First-principles data

Task: estimate the PBE0-D3(BJ)//ωB97X-D3(BJ) result for Cl atom elimination from TiHCl upon gas-phase electron capture to leave the TiH⁻ anion (remark: not checked against measurements).
Answer: thermochemical threshold energy at 0 K 4.23 eV

Q: What does r²SCAN-D4//ωB97X-D3(BJ) give for the gas-phase dissociative ionization e⁻ + EtCpH → C7H9⁺ (SMILES C[CH]C1=CC=CC1) + H + 2 e⁻ (parent molecule: 1-ethylcyclopentadiene)?
A: The thermochemical threshold energy at 0 K is 9.64 eV.

Task: estimate the CCSD(T)//ωB97X-D3(BJ) result for the process e⁻ + HOCH₂CH₂OH → HOCHCH₂OH⁻ + H (DEA, gas phase, product anion as loosely associated fragments) (parent molecule: ethylene glycol) (remark: not checked against measurements).
Answer: thermochemical threshold energy at 0 K 1.30 eV

Q: What does ωB97M-V//ωB97X-D3(BJ) give for the gas-phase electron-impact dissociative ionization e + AsOBr → AsBr⁺ + O + 2e (remark: not checked against measurements)?
A: The thermochemical threshold energy at 0 K is 13.74 eV.

Task: estimate the B2GP-PLYP-D3(BJ)//ωB97X-D3(BJ) result for the gas-phase dissociative ionization e⁻ + InMe2(O2CH) → InMe(O2CH) + CH3⁺ + 2 e⁻ (remark: not checked against measurements).
Answer: thermochemical threshold energy at 0 K 12.49 eV

Task: estimate the ωB97M-V//ωB97X-D3(BJ) result for the gas-phase dissociative ionization e⁻ + GaMe(NMe2)2 → Ga(NMe2)2 + CH3⁺ + 2 e⁻ (remark: not checked against measurements).
Answer: thermochemical threshold energy at 0 K 13.05 eV

Task: estimate the PBE0-D3(BJ)//ωB97X-D3(BJ) result for the gas-phase electron-impact dissociative ionization e + NiPr₂ → (CH₃)₂CHNC(CH₃)₂⁺ + H + 2e (parent molecule: diisopropylaminyl radical) (remark: not checked against measurements).
Answer: thermochemical threshold energy at 0 K 9.17 eV

Q: What does PBE0-D3(BJ)//ωB97X-D3(BJ) give for the gas-phase ion-pair formation e⁻ + FeCpEt(CO) → FeCp(CO)⁺ + C2H5⁻ + e⁻ (remark: not checked against measurements; a ground state's spin is unsure)?
A: The thermochemical threshold energy at 0 K is 8.90 eV.